With TASK, we obtain for an isolated sheet of TeS2 (No. 5) (4 layers thick) an ionization potential (IP) of 5.65 eV.
With mBEEF, we obtain for a V_Ta^{0} center (site 2 of 2) in tantalum niobium carbide Ta2Nb4C3 (No. 8) (calculated in a cell of 27 atoms) a DOS near EF (about ±0.4 eV) of 0.472 states/eV per atom.